Compound, Space group, Case, Method, Result, experiment
GaBi, Pnnm, -, r²SCAN+rVV10, ρ_calc 7.58 g/cm^3; signed distance to the hull of all other phases (positive above) 66 meV per atom; cohesive energy per atom 2.72 eV/atom; Fermi-level density of states 0.05 per eV per atom, -
triclinic Mo2Sb3P2, P1, -, r²SCAN+rVV10, ρ_calc 6.80 g/cm^3; signed distance to the hull of all other phases (positive above) 45 meV per atom; cohesive energy per atom 4.30 eV/atom; Fermi-level density of states 0.32 per eV per atom, -
rhombohedral Sr5As2S2, R-3m, -, r²SCAN, ρ_calc 3.84 g/cm^3; signed distance to the hull of all other phases (positive above) 111 meV per atom; cohesive energy per atom 4.02 eV/atom, -
trigonal Hf5Nb3, P3m1, -, r²SCAN, ρ_calc 11.80 g/cm^3; signed distance to the hull of all other phases (positive above) 77 meV per atom; cohesive energy per atom 6.31 eV/atom; Fermi-level density of states 0.95 per eV per atom, -
CuIn2Si2N5, R-3m, -, r²SCAN, ρ_calc 6.04 g/cm^3; signed distance to the hull of all other phases (positive above) 341 meV per atom; cohesive energy per atom 4.50 eV/atom, -
orthorhombic Mg5CrAs4, I212121, -, r²SCAN+rVV10, ρ_calc 3.42 g/cm^3; signed distance to the hull of all other phases (positive above) 95 meV per atom; cohesive energy per atom 3.12 eV/atom; Fermi-level density of states 0.22 per eV per atom, -
cubic TiAuGa, F-43m, -, r²SCAN, ρ_calc 9.44 g/cm^3; signed distance to the hull of all other phases (positive above) 17 meV per atom; cohesive energy per atom 4.10 eV/atom, -
MnScF7, Imma, -, r²SCAN+U, ρ_calc 3.00 g/cm^3; signed distance to the hull of all other phases (positive above) 35 meV per atom, -
Hg2GeBi4, P21/m, -, r²SCAN+rVV10, ρ_calc 9.89 g/cm^3; signed distance to the hull of all other phases (positive above) 46 meV per atom; cohesive energy per atom 2.20 eV/atom; Fermi-level density of states 0.22 per eV per atom, -
monoclinic ordered CuI0.75Br0.25, Pm, -, r²SCAN, ρ_calc 5.56 g/cm^3; signed distance to the hull of all other phases (positive above) 24 meV per atom; cohesive energy per atom 2.81 eV/atom, -
triclinic CuFeCrO3, P-1, -, r²SCAN+U, ρ_calc 5.41 g/cm^3; signed distance to the hull of all other phases (positive above) 96 meV per atom, -
BaSr3Pt5, Cmcm, -, r²SCAN, ρ_calc 9.53 g/cm^3; signed distance to the hull of all other phases (positive above) 88 meV per atom; cohesive energy per atom 4.82 eV/atom; Fermi-level density of states 0.33 per eV per atom, -
rock-salt TiN, -, -, GGA-PBEsol, ρ_calc 5.53 g/cm^3; signed distance to the hull of all other phases (positive above) -76 meV per atom; Fermi-level density of states 0.40 per eV per atom, density 5.43 g/cm³ (theoretical (fully dense) value)
tetragonal Ni3Pd4, I4/mmm, -, r²SCAN, ρ_calc 10.80 g/cm^3; signed distance to the hull of all other phases (positive above) 33 meV per atom; cohesive energy per atom 4.32 eV/atom; Fermi-level density of states 1.10 per eV per atom, -
trigonal Sr4Sb2O9, P321, -, r²SCAN, ρ_calc 5.33 g/cm^3; signed distance to the hull of all other phases (positive above) 12 meV per atom; cohesive energy per atom 5.05 eV/atom, -
Bi2Mg2O5, Pnma, no spin, r²SCAN+U+rVV10, ρ_calc 7.51 g/cm^3, -
orthorhombic CoC4, Pmmm, -, r²SCAN+rVV10, ρ_calc 4.48 g/cm^3; signed distance to the hull of all other phases (positive above) 563 meV per atom; cohesive energy per atom 6.60 eV/atom; Fermi-level density of states 0.05 per eV per atom, -
trigonal Zr2CS2, P-3m1, -, r²SCAN, ρ_calc 4.48 g/cm^3; cohesive energy per atom 6.36 eV/atom; Fermi-level density of states 0.158 per eV per atom, -
Zn2Al2PN5, Pmmn, -, r²SCAN+rVV10, ρ_calc 4.67 g/cm^3; signed distance to the hull of all other phases (positive above) 265 meV per atom; cohesive energy per atom 4.61 eV/atom, -
monoclinic CoAu2Te5, C2/m, -, r²SCAN+rVV10, ρ_calc 8.63 g/cm^3; signed distance to the hull of all other phases (positive above) 20 meV per atom; cohesive energy per atom 3.24 eV/atom; Fermi-level density of states 0.23 per eV per atom, -
tetragonal Y2Cu3As4, I4/mmm, -, r²SCAN+rVV10, ρ_calc 6.58 g/cm^3; signed distance to the hull of all other phases (positive above) 333 meV per atom; cohesive energy per atom 4.22 eV/atom; Fermi-level density of states 0.29 per eV per atom, -
trigonal Sn2Si, P-3m1, -, r²SCAN, ρ_calc 4.91 g/cm^3; signed distance to the hull of all other phases (positive above) 212 meV per atom; cohesive energy per atom 3.52 eV/atom; Fermi-level density of states 0.09 per eV per atom, -
In2N, P4/nmm, -, r²SCAN, ρ_calc 6.88 g/cm^3; signed distance to the hull of all other phases (positive above) 344 meV per atom; cohesive energy per atom 2.92 eV/atom; Fermi-level density of states 0.27 per eV per atom, -
orthorhombic Mg3BeO4, Pca21, -, r²SCAN, ρ_calc 3.40 g/cm^3; signed distance to the hull of all other phases (positive above) 72 meV per atom; cohesive energy per atom 5.44 eV/atom, -